Calculations on Nb4CoP (P4/mcc) with DFT (LDA) (remark: doubtful: it includes the strain energy of another functional's geometry) yield an E_form of -0.50 eV per atom. Calculations on ZrGeSi4N8 (Pm) with GFN1-xTB (tight binding) (remark: doubtful) yield an effective mass of electrons of 3.62 m_0. With revTPSS, we obtain for Sn₂NiPdAg₄ (Pm, no. 6) (biaxially strained by +2% in the (001) plane) a DOS within ~0.2 eV of EF of 0.396 states/eV per atom. Calculations on Ge₃Si₅ (P3m1, no. 156) (under +5.4% shear between [11̄00] and [112̄0]) with Tersoff (force field) yield a strain energy of 10.37 meV/atom and a stress in shear of 2.910 GPa.